Computed values

With PBEsol, we obtain for rhombohedral NbTaCN in No. 160 a cell volume per atom of 10.8 Å^3/atom.